* F on O's site in amorphous Ga-Zn oxide (Ga:Zn = 2:1), at an O site originally bonded to Ga at 1.86 Å, Ga at 1.92 Å, Ga at 2.02 Å: HSE06 (relaxed in HSE06) (remark: a learned potential made the glass; not checked against measurements; one site in one model) (1−/1+) transition level below the conduction band -0.01 eV